When monoclinic Ti3Rh6Fe2Ir (space group C2/m) is calculated with PET-OMat-S (machine-learned potential), the shear modulus (Hill average) is 87.04 GPa, the Young's modulus (Hill average) is 221.7 GPa, the Poisson's ratio (Hill average) is 0.273, the longitudinal speed of sound in a polycrystal is 5.149 km/s, the transverse speed of sound in a polycrystal is 2.876 km/s and the elastic Debye temperature is 395.5 K.